Cu1 Mo1 Ru1 W1 (Pmm2, #25)
functional: vdW-DF-cx
average DOS within approximately ±0.2 eV of the Fermi level: 0.752 states/eV per atom
average band velocity magnitude at EF: 3.956 10⁵ m/s

Li4BaAs2 (R-3m)
functional: SevenNet-l3i5 (machine-learned potential)
C44: 17.22 GPa
Voigt-Reuss-Hill Poisson ratio ν_VRH: 0.179
longitudinal acoustic velocity (polycrystalline average): 3.985 km/s
transverse wave speed cT in a polycrystalline solid: 2.493 km/s
elastic Debye temperature θD: 297.4 K

Ba3 Mg4 Na1 (P4/mmm, #123)
functional: PET-MAD-S 1.6 (machine-learned potential)
volume per atom: 38.7 Å3/atom

Ge1 Hf3 Sn2 (P3m1, #156)
functional: r2SCAN
volume per atom: 28.1 Å3/atom